Simulation summary

Compound & Symmetry & System & Theory & Remark & Result & lab value \\
\hline
ZnHgGeS$_4$ & #82 & - & r2SCAN & - & main component V$_{zz}$ of the EFG tensor at Hg -8.73 ×10²¹ V/m²; Hg-site field-gradient asymmetry parameter 0.00; magnitude of e²qQ/h at the Hg site 81.7 MHz; highest pure quadrupole resonance frequency of mercury 40.8 MHz & - \\
NaBa$_4$CuO$_{10}$C$_2$ & #121 & - & GW (G0W0 from r2SCAN) & - & calculated lowest direct bandgap 3.89 eV; quasiparticle residue at the top of the valence band 0.73; Z$_{CBM}$ 0.74; calculated band gap with SOC 3.13 eV; calculated direct gap E$_g$,dir with spin-orbit coupling included 3.87 eV & - \\
TiRuIr2 & P4/mmm & - & r2SCAN & - & magnitude of e²qQ/h at the Ru site 9.42 MHz; highest pure quadrupole resonance frequency of ruthenium 2.83 MHz; main component V$_{zz}$ of the EFG tensor at Ir 6.51 ×10²¹ V/m²; Ir-site field-gradient asymmetry parameter 0.74; magnitude of e²qQ/h at the Ir site 129 MHz; highest pure quadrupole resonance frequency of iridium 70.0 MHz & - \\
Tl3OsF8 & P63mc & - & r2SCAN & - & main component V$_{zz}$ of the EFG tensor at Os 3.72 ×10²¹ V/m²; Os-site field-gradient asymmetry parameter 0.00; magnitude of e²qQ/h at the Os site 77.5 MHz; highest pure quadrupole resonance frequency of osmium 38.7 MHz & - \\
Ca$_2$Ge$_7$O$_{16}$ & #117 & substitutional vanadium on the germanium site, Wyckoff site 4g, x = 0.37, y = 0.87, z = 0, growth conditions minimizing the defect's E$_{form}$ & r2SCAN with HSE06 band edges & - & formation energy for E$_F$ in the middle of the band gap 0.41 eV & - \\
intermetallic MoCrAl & #107 & - & r2SCAN + SOC & - & orbital contribution to the Mo magnetic moment with spins oriented along the c axis 0.002 Bohr magnetons; orbital contribution to the Mo magnetic moment with spins oriented along the a axis 0.005 Bohr magnetons; orbital contribution to the Cr magnetic moment with spins oriented along the a axis -0.003 Bohr magnetons & - \\
vanadium platinum germanide V$_2$PtGe & #123 & - & r2SCAN & The state that began with all its spins parallel has lost its moments, and lies 148 meV per spin above this order in r2SCAN, which is far less than parallel spins do in the model. So its spins don't follow the model, and none of these values can be relied on & antiferromagnetic transition temperature 818 K & - \\
Pb$_2$VO$_8$Se$_2$Cl & #4 & geometry optimized with r2SCAN & G0W0 from HSE06 & - & calculated band gap 3.22 eV & Pb2VO8Se2Cl (monoclinic): band gap 2.41 eV \\
Zn$_2$Au$_2$Y$_2$LaSi$_4$ & #71 & gold-197 Mössbauer spectra & r2SCAN & - & ΔE$_Q$(Au) -1.24 mm/s; main component V$_{zz}$ of the EFG tensor at Au -11.3 ×10²¹ V/m²; Au-site field-gradient asymmetry parameter 0.43 & - \\
La3Ni & P21/m & - & r2SCAN & - & main component V$_{zz}$ of the EFG tensor at Ni 5.85 ×10²¹ V/m²; Ni-site field-gradient asymmetry parameter 0.63; magnitude of e²qQ/h at the Ni site 22.9 MHz; highest pure quadrupole resonance frequency of nickel 12.2 MHz & - \\
CrGeOS & P1 & - & r2SCAN & - & energy above hull (E$_{hull}$) 375 meV per atom; cohesive energy 4.22 eV per atom; D$_{calc}$ 4.07 g/cm³ & - \\
tetragonal Bi$_2$O$_2$Se(103)/cubic SrTiO$_3$(110) interface & - & - & r2SCAN+rVV10 with HSE06 band edges & - & CBM of the film relative to the substrate -0.80 eV & - \\